Within GGA-PBEsol, Li2TaNbO6 (space group R3) is found to have a unit-cell edge length a of 5.136 Å, a lattice constant c of 13.80 Å, a ρ of 6.064 g/cm^3, an average nearest-neighbor distance ⟨d_NN⟩ of 1.928 Å and an average distance from Ta to its 6 nearest neighbors of 1.993 Å.
galena (lead(II) sulfide) was studied in r²SCAN, where its unit-cell edge length a equals 5.973 Å. Experimentally, it has a = 5.97 Å (rock salt, 298 K).
Within GGA-PBEsol, ordered Hf0.5Ti0.5N (space group #187) is found to have a unit-cell edge length a of 3.030 Å, a lattice constant c of 5.224 Å, a ρ of 10.17 g/cm^3, an average nearest-neighbor distance ⟨d_NN⟩ of 2.168 Å and a shortest interatomic distance of 2.152 Å.
Within GGA-PBE, tin substituting for gallium in GaAlO3 (space group #148) (site fraction 1/8) is found to have a unit-cell edge length a of 4.982 Å, a lattice constant c of 13.54 Å, a doped-site bond distance d_avg, averaged over the 6 nearest neighbours of 2.190 Å and a change in average atomic volume of 3.053 %.
Within GGA-PBE, breithauptite (nickel antimonide) (space group #194) is found to have a unit-cell edge length a of 3.971 Å, a lattice constant c of 5.163 Å, a ρ of 8.501 g/cm^3, an average nearest-neighbor distance ⟨d_NN⟩ of 2.606 Å and a shortest interatomic distance of 2.581 Å. Measurements on it find a = 3.942, c = 5.155 Å (NiAs type) and a density of 8.74 g/cm³ (hexagonal, 298 K).
Within PBE+D3(BJ), a substitutional chlorine dopant in trigonal selenium (site fraction 1/27) is found to have a unit-cell edge length a of 4.010 Å, a lattice constant c of 5.200 Å, a doped-site bond distance d_avg, averaged over the 2 nearest neighbours of 2.844 Å and a change in average atomic volume of -0.697 %.
Within GGA-PBE, Tl2CO (space group P3m1) is found to have a unit-cell edge length a of 3.834 Å, a lattice constant c of 6.038 Å, a ρ of 9.435 g/cm^3, an average nearest-neighbor distance ⟨d_NN⟩ of 2.301 Å and a shortest interatomic distance of 2.266 Å.
Within GGA-PBE, Hf5ZrN6 (space group #187) is found to have a unit-cell edge length a of 3.162 Å and a lattice constant c of 16.38 Å.
Copper substituting for zinc in Ni3Zn (space group #221) (25% Cu-doped) was studied in GGA-PBEsol, where its unit-cell edge length a equals 3.512 Å, its doped-site bond distance d_avg, averaged over the 12 nearest neighbours equals 2.474 Å and its change in average atomic volume equals -0.877 %.
A (110) film of YNbPd (about 9 Å thick) was studied in GGA-PBEsol, where its unit-cell edge length a equals 4.566 Å, its lattice parameter b equals 11.51 Å, its average nearest-neighbor distance ⟨d_NN⟩ equals 2.653 Å and its vertical height h between the lowest and highest atoms equals 7.787 Å.
Gallium substituting for tin (site 1 of 3) in ordered Sn0.3125Ge0.6875 (space group #25) (site fraction 1/10) was studied in r²SCAN, where its unit-cell edge length a equals 4.184 Å, its lattice parameter b equals 16.75 Å, its lattice constant c equals 5.953 Å, its doped-site bond distance d_avg, averaged over the 4 nearest neighbours equals 2.480 Å and its change in average atomic volume equals -1.608 %.
B substituting for Ge (site 1 of 2) in SiGe3O8 (space group Immm) (16.7% B) was studied in GGA-PBEsol, where its unit-cell edge length a equals 5.615 Å, its lattice parameter b equals 6.145 Å, its lattice constant c equals 6.239 Å, its doped-site bond distance d_avg, averaged over the 6 nearest neighbours equals 1.983 Å and its change in average atomic volume equals -0.581 %.